Simulation summary

Ga2Te2S3 (C2/m, #12) was studied in r²SCAN+D3(BJ), where its formation energy equals -0.41 eV per atom.